Calculated properties

formula, space group, method, result
MnP-type PtGe, Pnma, DFT (r2SCAN), ratio of the second-greatest to the greatest of the three principal plasma energies 0.88; share of sunlight that a flat surface absorbs 46 %; transmittance of daylight through a film 10 nm thick 21 %; plasmonic quality −ε1/ε2 at 633 nm 0.00; reflectance at 633 nm 48 %; contrast of the reflectance between polarisations at 633 nm 5 points
Ni3CuBe2, P4/mmm, r²SCAN+rVV10, ratio of the second-greatest to the greatest of the three principal plasma energies 0.98; share of sunlight that a flat surface absorbs 34 %; transmittance of daylight through a film 10 nm thick 25 %; plasmonic quality −ε1/ε2 at 633 nm 0.49; reflectance at 633 nm 65 %; contrast of the reflectance between polarisations at 633 nm 9 points
orthorhombic YNi3Si2, #74, DFT (r2SCAN), ratio of the second-greatest to the greatest of the three principal plasma energies 0.77; share of sunlight that a flat surface absorbs 49 %; transmittance of daylight through a film 10 nm thick 34 %; plasmonic quality −ε1/ε2 at 633 nm 0.00; reflectance at 633 nm 43 %; contrast of the reflectance between polarisations at 633 nm 22 points
monoclinic Ba4GaO, #11, DFT (r2SCAN), ratio of the second-greatest to the greatest of the three principal plasma energies 0.89; share of sunlight that a flat surface absorbs 55 %; transmittance of daylight through a film 10 nm thick 46 %; plasmonic quality −ε1/ε2 at 633 nm 0.08; reflectance at 633 nm 45 %; contrast of the reflectance between polarisations at 633 nm 18 points
orthorhombic LuFe2Al10, #63, DFT (r2SCAN), ratio of the second-greatest to the greatest of the three principal plasma energies 0.97; share of sunlight that a flat surface absorbs 40 %; transmittance of daylight through a film 10 nm thick 13 %; plasmonic quality −ε1/ε2 at 532 nm 0.00; reflectance at 532 nm 60 %; contrast of the reflectance between polarisations at 532 nm 7 points
rhombohedral NbTeSe, #160, DFT (r2SCAN), ratio of the second-greatest to the greatest of the three principal plasma energies 1; share of sunlight that a flat surface absorbs 64 %; transmittance of daylight through a film 10 nm thick 40 %; plasmonic quality −ε1/ε2 at 633 nm 0.00; reflectance at 633 nm 36 %; contrast of the reflectance between polarisations at 633 nm 9 points
rhombohedral Bi6TaO12, #148, DFT (r2SCAN), ratio of the second-greatest to the greatest of the three principal plasma energies 1; share of sunlight that a flat surface absorbs 82 %; transmittance of daylight through a film 10 nm thick 88 %; plasmonic quality −ε1/ε2 at 633 nm 0.00; reflectance at 633 nm 15 %; contrast of the reflectance between polarisations at 633 nm 1 points
tetragonal Ta3Te2, #139, DFT (r2SCAN), ratio of the second-greatest to the greatest of the three principal plasma energies 1; share of sunlight that a flat surface absorbs 49 %; transmittance of daylight through a film 10 nm thick 27 %; plasmonic quality −ε1/ε2 at 633 nm 0.00; reflectance at 633 nm 50 %; contrast of the reflectance between polarisations at 633 nm 11 points
tetragonal Sm2InGe2, #127, r²SCAN+rVV10, ratio of the second-greatest to the greatest of the three principal plasma energies 0.81; share of sunlight that a flat surface absorbs 45 %; transmittance of daylight through a film 10 nm thick 19 %; plasmonic quality −ε1/ε2 at 633 nm 0.00; reflectance at 633 nm 56 %; contrast of the reflectance between polarisations at 633 nm 3 points
tetragonal Ta5Se2, #139, DFT (r2SCAN), ratio of the second-greatest to the greatest of the three principal plasma energies 1; share of sunlight that a flat surface absorbs 47 %; transmittance of daylight through a film 10 nm thick 27 %; plasmonic quality −ε1/ε2 at 633 nm 0.00; reflectance at 633 nm 51 %; contrast of the reflectance between polarisations at 633 nm 6 points
tetragonal Sm2Cu2Cd, #127, DFT (r2SCAN), ratio of the second-greatest to the greatest of the three principal plasma energies 0.92; share of sunlight that a flat surface absorbs 39 %; transmittance of daylight through a film 10 nm thick 37 %; plasmonic quality −ε1/ε2 at 633 nm 0.42; reflectance at 633 nm 54 %; contrast of the reflectance between polarisations at 633 nm 2 points
orthorhombic HoGeSi, #63, DFT (r2SCAN), ratio of the second-greatest to the greatest of the three principal plasma energies 0.90; share of sunlight that a flat surface absorbs 40 %; transmittance of daylight through a film 10 nm thick 31 %; plasmonic quality −ε1/ε2 at 633 nm 0.21; reflectance at 633 nm 53 %; contrast of the reflectance between polarisations at 633 nm 17 points
Sc3Te2Se, C2/m, DFT (r2SCAN), ratio of the second-greatest to the greatest of the three principal plasma energies 0.83; share of sunlight that a flat surface absorbs 54 %; transmittance of daylight through a film 10 nm thick 66 %; plasmonic quality −ε1/ε2 at 633 nm 0.17; reflectance at 633 nm 35 %; contrast of the reflectance between polarisations at 633 nm 8 points
hexagonal trititanium aluminide, #194, DFT (r2SCAN), ratio of the second-greatest to the greatest of the three principal plasma energies 0.54; share of sunlight that a flat surface absorbs 41 %; transmittance of daylight through a film 10 nm thick 19 %; plasmonic quality −ε1/ε2 at 633 nm 0.00; reflectance at 633 nm 55 %; contrast of the reflectance between polarisations at 633 nm 1 points
TaGa2, Cmmm, DFT (r2SCAN), ratio of the second-greatest to the greatest of the three principal plasma energies 0.89; share of sunlight that a flat surface absorbs 46 %; transmittance of daylight through a film 10 nm thick 21 %; plasmonic quality −ε1/ε2 at 633 nm 0.00; reflectance at 633 nm 53 %; contrast of the reflectance between polarisations at 633 nm 3 points
trigonal CoCu3Al6, #156, DFT (r2SCAN), ratio of the second-greatest to the greatest of the three principal plasma energies 1; share of sunlight that a flat surface absorbs 45 %; transmittance of daylight through a film 10 nm thick 19.8 %; plasmonic quality −ε1/ε2 at 555 nm 0.00; reflectance at 555 nm 49 %; contrast of the reflectance between polarisations at 555 nm 2 points
TiTaCu, P4/nmm, DFT (r2SCAN), ratio of the second-greatest to the greatest of the three principal plasma energies 1; share of sunlight that a flat surface absorbs 40 %; transmittance of daylight through a film 200 nm thick 0.00 %; plasmonic quality −ε1/ε2 at 555 nm 0.09; reflectance at 555 nm 57 %; contrast of the reflectance between polarisations at 555 nm 5 points
orthorhombic Ho2Mg, #63, r²SCAN+rVV10, ratio of the second-greatest to the greatest of the three principal plasma energies 0.81; share of sunlight that a flat surface absorbs 42 %; transmittance of daylight through a film 10 nm thick 22 %; plasmonic quality −ε1/ε2 at 633 nm 0.00; reflectance at 633 nm 53 %; contrast of the reflectance between polarisations at 633 nm 7 points
LaIr, P63/mmc, DFT (r2SCAN), ratio of the second-greatest to the greatest of the three principal plasma energies 0.89; share of sunlight that a flat surface absorbs 51 %; transmittance of daylight through a film 10 nm thick 25 %; plasmonic quality −ε1/ε2 at 633 nm 0.00; reflectance at 633 nm 42 %; contrast of the reflectance between polarisations at 633 nm 0 points
monoclinic Rh7Pt2, #12, DFT (r2SCAN), ratio of the second-greatest to the greatest of the three principal plasma energies 1; share of sunlight that a flat surface absorbs 16 %; transmittance of daylight through a film 10 nm thick 11 %; plasmonic quality −ε1/ε2 at 633 nm 1.22; reflectance at 633 nm 83 %; contrast of the reflectance between polarisations at 633 nm 0 points
tetragonal Ti10HgPbSb4, #97, DFT (r2SCAN), ratio of the second-greatest to the greatest of the three principal plasma energies 0.39; share of sunlight that a flat surface absorbs 48 %; transmittance of daylight through a film 200 nm thick 0.00 %; plasmonic quality −ε1/ε2 at 555 nm 0.00; reflectance at 555 nm 42 %; contrast of the reflectance between polarisations at 555 nm 0 points
orthorhombic Ti4SiN2, #63, DFT (r2SCAN), ratio of the second-greatest to the greatest of the three principal plasma energies 0.75; share of sunlight that a flat surface absorbs 43 %; transmittance of daylight through a film 10 nm thick 28 %; plasmonic quality −ε1/ε2 at 532 nm 0.045; reflectance at 532 nm 49 %; contrast of the reflectance between polarisations at 532 nm 6 points
L21 Co2MnSn, -, DFT (r2SCAN), ratio of the second-greatest to the greatest of the three principal plasma energies 1; share of sunlight that a flat surface absorbs 49 %; transmittance of daylight through a film 10 nm thick 22 %; plasmonic quality −ε1/ε2 at 633 nm 0.00; reflectance at 633 nm 42 %; contrast of the reflectance between polarisations at 633 nm 0 points
cubic WPd12, #204, DFT (r2SCAN), ratio of the second-greatest to the greatest of the three principal plasma energies 1; share of sunlight that a flat surface absorbs 37 %; transmittance of daylight through a film 200 nm thick 0.00 %; plasmonic quality −ε1/ε2 at 555 nm 0.07; reflectance at 555 nm 59 %; contrast of the reflectance between polarisations at 555 nm 0 points